Simulation summary

amorphous SiO$_{2}$ with 4.1×10¹⁴ OH/cm², reaction Ru(PhEt)(Et-chd) → Ru(PhEt)* + Et-chd (Ru(PhEt)(Et-chd) = (1-ethyl-1,4-cyclohexadiene)(ethylbenzene)ruthenium) at a full inhibitor layer of acetic acid (bound by AcOH + OH* → C2H3O2* + H2O; 3.4 per nm²), less one molecule per cell,, 1.45 nm² cell, gas at 10 Pa
functional: transition-state theory on optB88-vdW//r2SCAN+rVV10
remark: not checked against measurements; crowded by its periodic images; from a constrained structure, not a true saddle; one patch of a glass that a learned potential made; the constraint may raise the top; the slab has a lower form; the true top may be higher; with estimated vibrations
Arrhenius parameter E$_{a}$ for the rate constant from the adsorbed state at 250 °C: 2.44 eV
log10 of the surface reaction rate constant relative to the adsorbed state, k in s⁻¹, T = 250 °C: -10.5

β-Si3N4(0001) with 6.0 OH and 6.0 NH per nm², reaction O-H* + Ru(tmm)(CO)3 → O-Ru(CO)3(tmm·H)* (Ru(tmm)(CO)3 = tricarbonyl(trimethylenemethane)ruthenium), 1.50 nm² cell, gas at 10 Pa
functional: transition-state theory on HSE06-D3(BJ)//r2SCAN+rVV10
remark: r2SCAN+rVV10 missed its lab check on sticking probabilities; a lower path may exist; the slab has a lower form
Arrhenius parameter E$_{a}$ for the rate constant from the adsorbed state at 250 °C: 1.34 eV
log10 of the surface reaction rate constant relative to the adsorbed state, k in s⁻¹, T = 250 °C: -0.3
log10(k$_{rev}$/s⁻¹) at 250 °C: 1.6
log₁₀ of the forward reaction rate per surface site (s⁻¹) at 250 °C, back reaction ignored: -8.4